We ran HSE12s on the point defect In_Au in Au2 Bi3 (P6₃/mmc) (on 1 of 12 sublattice sites) and found that its density of states within about 0.4 eV of the Fermi level is 0.334 states/eV per atom.

When Ge2 La1 Pt1 (P2₁/m) is calculated with r2SCAN, the density of states within about 0.4 eV of the Fermi level is 0.364 states/eV per atom.

We ran r2SCAN on V6MoFe (P4/mmm) and found that its density of states within about 0.4 eV of the Fermi level is 1.042 states/eV per atom.

When Ag6 Pt7 (R3̄m) is calculated with HSE06 (remark: doubtful), the density of states within about 0.4 eV of the Fermi level is 0.359 states/eV per atom.

When Ti2Rh3Cu (P-3m1) is calculated with SOGGA, the density of states within about 0.4 eV of the Fermi level is 0.432 states/eV per atom.

We ran r2SCAN on Mn1 Sn2 (I4/mcm) and found that its density of states within about 0.4 eV of the Fermi level is 0.587 states/eV per atom, its spin polarisation near the Fermi level is -36.07 % and its largest spin moment on one atom is 3.772 μB. In experiments on it, the ordered moment is 2.3 μB (tetragonal, for Mn, neutron diffraction).

When the neutral point defect Ga_Co in Co1 Ga2 Zr1 (Cmcm) (32-atom simulation cell) is calculated with HISS, the density of states within about 0.4 eV of the Fermi level is 0.223 states/eV per atom.

When In6 N2 P3 Sb1 (Pm) is calculated with TM, the density of states within about 0.4 eV of the Fermi level is 0.100 states/eV per atom.

When PtPd2Te6 (P-3m1) is calculated with rev-vdW-DF2, the density of states within about 0.4 eV of the Fermi level is 0.440 states/eV per atom.

When the point defect Pb_Al in Al2 Ga2 Rh3 (R3̄m) (on 1 of 8 sublattice sites) is calculated with r2SCAN-L, the density of states within about 0.4 eV of the Fermi level is 0.413 states/eV per atom.

We ran GAM on Au16 Cu15 Mo1 (I4/mmm) and found that its density of states within about 0.4 eV of the Fermi level is 0.382 states/eV per atom.

When the neutral point defect V_Ca in Ca1 La1 Se2 (I4₁/amd) (32-atom simulation cell) is calculated with r2SCAN, the density of states within about 0.4 eV of the Fermi level is 0.381 states/eV per atom.

We ran GAM on Li substituting for Cu (site 1 of 2) in Cu6InGa (P-6m2) (1 in 36) and found that its density of states within about 0.4 eV of the Fermi level is 0.288 states/eV per atom.

We ran r2SCAN+SOC on Cu substituting for Pt (next to 2 Ga, 8 Pt and 2 Y) in YPt6Ga (P4/mmm) (1 in 24) and found that its density of states within about 0.4 eV of the Fermi level is 0.537 states/eV per atom.

When Co4 Ir3 (R3m) is calculated with LDA, the density of states within about 0.4 eV of the Fermi level is 1.320 states/eV per atom, the spin polarisation near the Fermi level is -21.03 % and the largest spin moment on one atom is 1.618 μB.

We ran HSE06 on Cl substituting for S (site 2 of 2) in Y4AgSeS2 (P2/m) (1 in 8) and found that its density of states within about 0.4 eV of the Fermi level is 0.454 states/eV per atom.

We ran LDA on the neutral point defect Bᵢ in Ca1 Se8 Y6 (Fm3̄m) (60-atom simulation cell) (remark: doubtful) and found that its density of states within about 0.4 eV of the Fermi level is 0.346 states/eV per atom.

When Cu1 Hf6 Pd1 (C2/m) is calculated with BEEF-vdW, the density of states within about 0.4 eV of the Fermi level is 0.890 states/eV per atom.

When Ir1 Mg4 Rh1 Sn2 (P6̄m2) is calculated with HSE06, the density of states within about 0.4 eV of the Fermi level is 0.331 states/eV per atom.

We ran HSE06 on Ca2TiPt3Si4 (P-4m2) and found that its density of states within about 0.4 eV of the Fermi level is 0.363 states/eV per atom.

We ran BEEF-vdW on C3 N5 Nb8 (Amm2) and found that its density of states within about 0.4 eV of the Fermi level is 0.453 states/eV per atom.

We ran r2SCAN on the point defect Zn_In in Fe2 Hf3 In3 (P31m) (on 1 of 9 sublattice sites) and found that its density of states within about 0.4 eV of the Fermi level is 0.714 states/eV per atom.

When the neutral point defect V_Rh (4-fold site) in Ga1 Rh5 S8 (I4̄m2) (28-atom simulation cell) is calculated with HSE06 (remark: doubtful: the run may have ended in a false, metastable or unconverged electronic or spin state), the density of states within about 0.4 eV of the Fermi level is 0.236 states/eV per atom.

When In7 Sn5 (Pmm2) is calculated with r2SCAN, the density of states within about 0.4 eV of the Fermi level is 0.439 states/eV per atom.